DFT results

Formula & Symmetry & System & Functional & Remark & Result & experimental value \\
\hline
WIr$_2$Co & P4/mmm & - & MACE-MPA-0 (machine-learned potential) & - & formation energy -0.19 eV per atom & - \\
NaMnAs & P4/nmm & - & LDA & not the ground state; doubtful: it includes the strain energy of another functional's geometry & formation energy -0.26 eV per atom & - \\
SrRu2Ga5 & Immm & - & HSE06 & - & density of states within about 0.2 eV of the Fermi level 0.410 states/eV per atom; shear modulus (Hill average) 34.08 GPa; Young's modulus (Hill average) 88.85 GPa; Poisson's ratio (Hill average) 0.304; longitudinal speed of sound in a polycrystal 4.125 km/s; transverse speed of sound in a polycrystal 2.190 km/s & - \\
C$_6$H$_{15}$Cl$_3$CuN$_2$O & Pna2$_1$ & at 1.5 GPa & LDA & doubtful: the run may have ended in a false, metastable or unconverged electronic or spin state & largest spin moment on one atom 0.000 μB & - \\
Ta7Co6 & R-3m & - & EAM (force field) & - & volume 14.6 Å³ per atom & - \\
Sr2Co3O5 & Immm & - & PBEsol & - & formation energy -1.59 eV per atom & - \\
CaCuO$_2$ & Pmmn & - & PBEsol & - & computed band gap 0.00 eV & CaCuO2 (P4/mmm): band gap 1.5 eV \\
Pb$_3$BiO$_6$ & R$\bar{3}$ & - & r²SCAN & - & density 9.646 g/cm³; mean distance to the nearest neighbour 2.275 Å; lattice constant a 6.072 Å; lattice constant c 14.99 Å; mean distance from the Pb site to its 6 nearest neighbours 2.469 Å & - \\
La$_4$BiS$_7$ & P$\bar{4}$m2 & - & HSE06 & - & computed band gap 0.00 eV & - \\
Cu10AlPt & P-62m & - & LDA & - & volume 11.5 Å³ per atom & - \\
ordered In$_{0.5}$Al$_{0.5}$Se & P4/mmm & - & optPBE-vdW & - & lowest optical phonon at the zone centre (negative if imaginary) -56.93 cm⁻¹ & - \\
BeCd$_3$S$_2$Se$_2$ & R3m & - & r²SCAN & - & computed band gap 1.33 eV & - \\
Y$_2$FeC & Immm & no spin & PBEsol & - & lattice constant a 3.484 Å; lattice constant b 3.637 Å; density 5.060 g/cm³; mean distance to the nearest neighbour 2.106 Å & - \\
double perovskite MoCoBa₂O₆ & - & - & r²SCAN & - & net magnetic moment 0.30 μB per atom & - \\
CoAl$_2$Ge$_2$ & C2/m & - & PBEsol & - & density of states within about 0.2 eV of the Fermi level 0.325 states/eV per atom & - \\
SrCd$_3$Ga$_2$ & P6/mmm & on the lattice of SrAg3Ga2 & PET-OMat-S (machine-learned potential) & - & elastic constant C44 24.83 GPa; Poisson's ratio (Hill average) 0.361; longitudinal speed of sound in a polycrystal 3.845 km/s; transverse speed of sound in a polycrystal 1.794 km/s; elastic Debye temperature 216.7 K & - \\
ZnWO$_4$ & I4$_1$/a & - & PBEsol & - & computed smallest direct gap 1.938 eV & - \\
Ge$_2$H$_{12}$B$_2$N$_2$ & P2$_1$/c & - & HSE06 & - & computed smallest direct gap 5.075 eV & - \\
C6H8O4 & P1 & at 4 GPa & HISS & - & computed smallest direct gap 5.646 eV & - \\
Ga$_6$As$_5$Sb & P3m1 & on the lattice of Al6As5Sb & PBEsol & - & bulk modulus 63 GPa & - \\
C1 N2 Ta3 W1 & Imm2 & - & PET-OMAD-S (machine-learned potential) & - & bulk modulus 312 GPa & - \\
Na$_2$Ba$_2$UO$_2$S$_4$ & P$\bar{1}$ & +1.5% biaxial strain in the (001) plane & PBEsol & - & static dielectric constant 13.3 & - \\
CuSiP$_2$ & Ima2 & - & r²SCAN & - & formation energy -0.17 eV per atom & - \\
ScBiO$_4$ & Cmmm & - & MACE-MPA-0 (machine-learned potential) & - & volume 13.5 Å³ per atom & - \\